Computed values

Within r2SCAN+U, PbCo7F16 (C2, No. 5) is found to have a bulk modulus of 88 GPa.
Within r2SCAN+U, FeScSi2O7 (C2, No. 5) is found to have a maximum atomic magnetic moment μ_max of 4.06 μ_B, a net magnetization of 0.00 T and a lowest energy among non-FM spin configurations, referenced to FM of -7 meV per magnetic atom.
Within HSE06, ZnHf2O5 (Cmcm, No. 63) is found to have a ΔEf of -3.05 eV/atom.
Ba2SnTe4 (P21, No. 4) was studied in r2SCAN+rVV10, where its calculated minimum direct band gap equals 1.26 eV.